Computed values

| Compound | Symmetry | Case | Method | Result |
|---|---|---|---|---|
| Ga3AuCr3Ti2 | P63/mcm | - | DFT-PBE | lattice constant a 7.707 Å; cell parameter along the c axis 5.446 Å |
| Mg7ZnO8 | Cmmm | -1.5% uniaxial strain along [100] | DFT (LDA) | lattice constant a 5.810 Å; lattice parameter b 11.82 Å; cell parameter along the c axis 4.187 Å; calculated density 4.200 g cm⁻³; mean nearest-neighbour distance 2.066 Å; shortest O–neighbor distance in the first coordination shell 2.059 Å |